Calculated properties

compound  space group  system  method  remark  result
gas-phase reaction [Al(SiH3)3]2 → 2 Al(SiH3)3  -  -  a collision-limit estimate on PBE0-D3(BJ)  not checked against measurements  log10 k_∞ (s⁻¹), upper bound, 200 °C 4.5; log10 k_∞ (s⁻¹), upper bound, 300 °C 7.1; log10 k_∞ (s⁻¹), upper bound, 400 °C 9.0
MgZnSe2  P-4m2  Fe on Mg's site, an ordered alloy  HSE06  this method missed its lab check on levels  zero-phonon transition energy for electron capture by the q = +1 defect 2.32 eV; Franck–Condon shift for electron capture at charge +1 0.32 eV; mean energy of the phonons coupled to electron capture by a center of charge +1 27 meV; lower limit on the Huang–Rhys factor for electron capture by a center of charge +1 11.7; classical electron capture barrier for charge state +1 3.15 eV; emission peak energy for radiative electron capture in charge state +1 2.00 eV
amorphous In-Ga oxide (In:Ga = 1:1)  -  O atom (of a hydroxyl; neighbours Ga at 2.03 Å (which has 5 O), Ga at 2.10 Å (5 O), In at 2.31 Å (6 O); H at 0.971 Å; 0.97 Å from the defect) at interstitial H (charge +1; as a hydroxyl; nearest metals Ga at 2.5 Å, In at 2.6 Å, Ga at 2.6 Å, Ga at 2.7 Å and In at 2.8 Å)  HSE06 on r2SCAN geometries  such values missed their lab check; a learned potential made the glass; includes a lasting rearrangement of the glass  ¹⁷O C_Q -6.72 MHz; η_Q 0.39
RuAl(110) slab, initially bare, with Cl surface coverage of 12.0 atoms per square nanometre  -  1.00 nm² cell  r2SCAN+rVV10  a rebuilt layer, which a real surface needn't reach; r2SCAN+rVV10's magnetism here may be an artefact  avg. Bader partial charge prior to modification, surface Ru binding 2 added Cl -1.83 e; q_Ru from Bader analysis, averaged over surface Ru with 2 bonded added Cl, after modification 0.20 e; average backbond length to Al before the modification for surface Ru bound to 2 of the added Cl (intact backbonds only) 2.577 Å; mean bond distance from surface Ru carrying 2 added Cl to its back-bonded Al neighbours, intact bonds, after modification 3.010 Å
O_i defect in amorphous In-Ga-Zn oxide, cation ratio In:Ga:Zn = 3:2:1  -  at a site where it rests at charge 0 as a peroxide ion, with O bonded to Ga at 1.89 Å, Ga at 2.06 Å, and O bonded to Ga at 2.08 Å, In at 2.15 Å, In at 2.34 Å, Fermi level at the conduction band minimum, against ½O2  HSE06 (relaxed in HSE06)  a learned potential made the glass; not checked against measurements, and a related check on crystals missed; one site in one model  E_form, charge state -1 0.39 eV; E_form, charge state -2 -0.95 eV
three-Si-backbonded C dangling bond plus CH3 near the interface between SiO2 and the polar faces of 4H-SiC  -  0.9 Å into the 4H-SiC from interface 2, the C face, (000-1), of 4H-SiC against SiO2  r2SCAN  one site in one model; the site was built around H, so may be tight; a lower structure may be missing; its depth differs with its charge; not checked against measurements  passivation reaction energy (negative if exothermic) exchanging atoms with graphite and H2 molecules (Fermi level at mid-gap of 4H-SiC) -1.16 eV; passivation reaction energy (negative if exothermic) from CH4, releasing 1/2 H2, Fermi level at mid-gap of 4H-SiC 0.08 eV
monoclinic (P21/c) HfO2 with Al on 9.38% of the cation sites and V on 9.38% of the cation sites  -  stress-free, one quasi-random Hf26Al3V3O64 cell  LDA  -  orientationally averaged static dielectric constant, clamped cell 20.6; minimum principal value of the static relative permittivity tensor at fixed strain 15.8; intermediate principal value of the clamped static dielectric tensor 21.9; largest principal low-frequency dielectric constant, clamped (fixed strain) 24.1
InGaZnO4 in a low-density amorphous state at 4.75 g/cm³  -  In atom (neighbours O at 2.14, 2.14, 2.17, 2.22, 2.24 and 2.32 Å; nearest metal Zn at 3.09 Å; 4.32 Å from the defect) at an O vacancy holding one H (charge 0; as H on metal; the missing O was bonded to 3 In; nearest metals In at 2.3 Å, In at 2.3 Å, In at 3.0 Å, Zn at 3.2 Å and Ga at 3.2 Å)  LAK on r2SCAN geometries  not checked against measurements; a learned potential made the glass; the isotropic part lacks core polarization; this form is never the stable one in HSE06  Fermi contact term for ¹¹⁵In 35.1 MHz; ¹¹⁵In hyperfine coupling tensor principal component (smallest in magnitude) 34.0 MHz; intermediate-magnitude principal value of the ¹¹⁵In hyperfine tensor 34.6 MHz; largest-magnitude eigenvalue of the In-115 hyperfine matrix 36.7 MHz
GaAs  -  V_Ga-S_As pair, net spin 2 μB at charge 0 and 1 μB at charge -1  HSE06  the spin is unsure; from an extrapolated curve; such barriers missed their lab check, and real ones can be far lower  classical electron capture barrier at charge 0 from the configuration coordinate diagram 1.62 eV; activation barrier for capture of an electron at charge 0, Marcus model 1.58 eV; classical activation energy for hole capture at charge -1, from the CC diagram 0.01 eV; Marcus-theory energy barrier to hole capture, initial charge -1 0.00 eV
SiO2(101) (α-cristobalite, 4.9 single silanols/nm²)  -  band of the bend of OH bonded to Si (the higher in wavenumber of 2 such; one mode per cell) at the reacting site before the step Hf-O-H* + SiMe3(NMe2) → Hf-O-SiMe3* + HNMe2 (earlier: HfCl4 binds at O-H and loses Cl as HCl, then H2O replaces the grafted group's Cl with OH, releasing HCl (three times)), 1.6 nm² cell  rev-vdW-DF2  such values missed their lab check in r2SCAN+rVV10  ν̃_harm 1074 1/cm
adsorbate-free Re(0001) surface  -  ordered monolayer of the phosphonic acid C12H27O3P (R-PO(OH)2 → RPO3H* + ½ H2, R = dodecyl), 5.08 molecules per nm², 1 per cell  rev-vdW-DF2  this kind of calculation missed its lab check; such tilts were far too large  inclination of the molecular tails to the surface normal 32 deg
TiN/o-Hf0.5Zr0.5O2/TiN stack in short circuit ((001)-oriented Pca2_1 film, N-terminated (111) electrodes)  -  8 cation planes thick, ordered alloy, rock-salt TiN strained to fit the film, abrupt single-domain model, polarization counted from cubic fluorite, with 1 O removed for each outermost cation at its top interface, polarized away from the top interface, planes counted from the interface that the polarization points away from  r2SCAN+rVV10  not checked against measurements  local density of states at the Fermi energy in cation plane 1 0.034 per eV per cation; local density of states at the Fermi energy in cation plane 2 0.0022 per eV per cation; local density of states at the Fermi energy in cation plane 3 0.00012 per eV per cation; local density of states at the Fermi energy in cation plane 4 8.9e-06 per eV per cation; local density of states at the Fermi energy in cation plane 5 6.6e-06 per eV per cation; local density of states at the Fermi energy in cation plane 6 6.3e-05 per eV per cation